Simulation summary

Crystal & Symmetry & System & Theory & Result \\
\hline
Ag1 Cu8 In6 Pd5 Sn4 & Pm, monoclinic & - & hybrid DFT (HSE06) & density of states within about 0.4 eV of the Fermi energy 0.305 states/eV per atom \\
Cs1 K1 Se5 & Cm, monoclinic & neutral missing Cs atom, 28-atom cell, μ$_{i}$ = μ$_{i}$(pure element) & DFT (PBEsol) & energy of formation 2.78 eV \\
K2CdTiO4 & I-4 & V substituting for Ti, 1 in 4 & hybrid DFT (HSE06) & theoretical largest gap near E$_{F}$ 2.557 eV; theoretical E$_{LUMO}$ − E$_{HOMO}$ 1.922 eV; net spin magnetisation per cell 1 μB; largest atomic spin magnetic moment 0.929 μB \\
Ag2 In6 Sn1 & Cm, monoclinic & neutral Sn antisite on the In site (site 6 of 6), 27-atom host supercell & DFT (r2SCAN) & avg. 1NN radial relaxation around the defect (+ outward, − inward) 0.005 angstrom; displacement d$_{max}$ of the most displaced host atom 0.040 angstrom \\
Na4 Np1 O5 & I4/m, tetragonal & neutral missing O atom (6-fold site), 30-atom host supercell & hybrid DFT (HSE06) & theoretical E$_{LUMO}$ − E$_{HOMO}$ 0.461 eV; net spin magnetisation per cell 3 μB; largest atomic spin magnetic moment 1.125 μB \\
Pd2 S2 Y7 (010) & Imm2, orthorhombic & 7.4 Å thick & DFT (r2SCAN) & work function 3.52 eV \\
1T-tantalum diselenide & - & - & BEEF-vdW & density of states within about 0.4 eV of the Fermi energy 0.509 states/eV per atom \\
Ba2 Pb1 (001) & Pnma, orthorhombic & 15.9 Å thick & DFT (PBEsol) & surface energy σ 0.71 J/m2 \\